Computed values

amorphous InGaZnO4 (cooled at 3 K/ps), O atom (bonded to 3 Ga and 1 Zn at 1.85 to 2.18 Å), defect-free, quenched sample 8 by LAK on r²SCAN geometries (remark: such values missed their lab check; a learned potential made the glass) => quadrupole coupling C_Q of ¹⁷O -2.29 MHz